germanium (Ge), (Vac$_{Ge}$ + As$_{Ge}$) complex, at the measured lattice, charge -2, spin 1/2, about Cs symmetry, nucleus: Ge with 4 Ge at 2.45 to 2.46 Å, 4.28 Å from the atom with the most spin, mean of 2 alike by DD-PBE0 on HSE06 geometries (remark: probably depends on the cell's size; sensitive to the k-mesh; the isotropic part lacks core polarization) -> a$_{iso}$(⁷³Ge) -4.00 MHz, ⁷³Ge axial hyperfine parameter b (defined by A∥ = a + 2b) -1.17 MHz
alpha-quartz GeO2 (P3121), Al on Ge's site next to interstitial H, charge +1, spin 1/2, about C1 symmetry, nucleus: Ge with 4 O at 1.73 to 1.74 Å, 3.56 Å from the atom with the most spin by r²SCAN on HSE06 geometries (remark: HSE06, which gave the structure, may spread the hole too far; the isotropic part lacks core polarization) -> a$_{iso}$(⁷³Ge) 2.25 MHz, ⁷³Ge axial hyperfine parameter b (defined by A∥ = a + 2b) -0.06 MHz
zinc-blende Si$_{0.5}$Ge$_{0.5}$ (F-43m), Pt$_{Si}$, an ordered alloy, charge +1, spin 1/2, about C3v symmetry, nucleus: Ge with 3 Si at 2.39 to 2.40 Å and 1 Pt at 2.42 Å, 2.42 Å from the atom with the most spin by HSE (remark: sensitive to the k-mesh; the isotropic part lacks core polarization) -> a$_{iso}$(⁷³Ge) -40.5 MHz, ⁷³Ge axial hyperfine parameter b (defined by A∥ = a + 2b) -11.7 MHz